Calculated properties

* B3 AlAs, silicon–vacancy defect pair (Si_Al–V_As), in its lowest form at each charge: HSE06 (remark: it may have changed its form; not checked against measurements) change in formation energy at -2% biaxial strain in the (001) plane in the most favourable orientation (charge -1, Fermi level at the valence band top) -495 meV